Task: estimate the binary-encounter-Bethe (BEB) theory on Hartree-Fock orbitals with an ωB97M-V threshold result for gaseous GeCl4 (name: germanium tetrachloride) (remark: not checked against measurements).
Answer: Maxwellian electron-impact ionization rate coefficient at Te = 2 eV 1.8e-16 m³/s, Maxwellian electron-impact ionization rate coefficient at Te = 3 eV 2e-15 m³/s, Maxwellian electron-impact ionization rate coefficient at Te = 5 eV 1.6e-14 m³/s and Maxwellian electron-impact ionization rate coefficient at Te = 10 eV 9.5e-14 m³/s

Task: estimate the rev-vdW-DF2//r2SCAN+rVV10 result for AlMe2Cl adsorbed on hydroxylated α-Al2O3(0001), with 15.3 bridging OH per nm² (coverage 0.73 per nm², intact) (remark: not checked against measurements).
Answer: Ead with ½ E([AlMe2Cl]2) as the gas-phase reference -1.16 eV

Q: What does r2SCAN-D4/SMD//B3LYP-D4 give for the aqueous cleavage of the Si-Si bond of Si(OSiH3)3-SiH3 (a cluster model of silicon under its native oxide) by water (associative reaction in pure water with 3 more waters included explicitly) (remark: this method missed its lab check)?
A: The relative Gibbs energy of the pre-reactive complex (25 °C, separated reactants as zero) is 26.5 kJ mol⁻¹, the free energy of TS1 with respect to the isolated reactants at 25 °C (Si–O formation with 2 H transfers) is 82.1 kJ mol⁻¹, the free-energy difference at 25 °C (first intermediate, an adduct, minus separated reactants) is 73.8 kJ mol⁻¹, the ΔG(separated reactants → TS2) at 25 °C (H transfer) is 74.6 kJ mol⁻¹, the G(INT2, adduct) − G(separated reactants) at 25 °C is 74.3 kJ mol⁻¹ and the Gibbs energy of the third transition state relative to the separated reactants (Si-Si breaks and H transfer, 25 °C) is 113.6 kJ/mol.

Task: estimate the LAK with a full core hole on r2SCAN geometries result for an O atom (of a hydroxyl; neighbours In at 2.23 Å (which has 5 O), In at 2.26 Å (5 O), Zn at 2.37 Å (4 O); H at 0.966 Å; 0.97 Å from the defect) at interstitial H (charge +1; as a hydroxyl; nearest metals In at 2.7 Å, In at 2.8 Å, Zn at 2.9 Å, In at 3.2 Å and In at 3.6 Å) in low-density a-InGaZnO₄ model with ρ = 4.75 g·cm⁻³ (spectral broadening 1 eV, measured ZnO peak used as the energy calibration standard) (remark: not checked against measurements; a learned potential made the glass; includes a lasting rearrangement of the glass).
Answer: X-ray absorption cross-section σ at O K-edge peak 1 of 3 1.57 Mb, oxygen K-edge photoabsorption cross section at peak 2 of 3 0.67 Mb and O K-edge absorption cross section at the 3rd of 3 peaks 0.70 Mb